Simulation summary

- AsMg3N (P4/mbm): r²SCAN (remark: without LO-TO splitting) top zone-centre optical mode 553 cm-1
- LuO6RuSr2 double perovskite: r²SCAN highest phonon frequency ω_max 765 cm-1, mean phonon frequency 305 cm-1, Debye temperature Θ_D based on the mean phonon frequency ⟨ω⟩ 585 K, width of the largest phonon bandgap 103 cm-1, phonon zero-point energy E_ZP 56.7 meV/atom, specific heat capacity at constant volume c_V (T = 298 K) 0.370 kJ/(kg K)
- AgScHfS4 (Imma), holes: HSE06+SOC S (900 K, doping 1e+18 cm⁻³) 682 μV/K, S (900 K, doping 1e+19 cm⁻³) 484 μV/K, S (900 K, doping 1e+20 cm⁻³) 295 μV/K, S (900 K, doping 1e+21 cm⁻³) 132 μV/K
- BaS4Y2 (Pnma), calculated at 300 K: r2SCAN+rVV10 lattice thermal conductivity along the a axis within a single 100 nm grain 1.6 W m-1 K-1, intragrain lattice thermal conductivity along b for a grain size of 100 nm 3.7 W m-1 K-1, c-axis κ_ph within one 100 nm crystallite 1.6 W m-1 K-1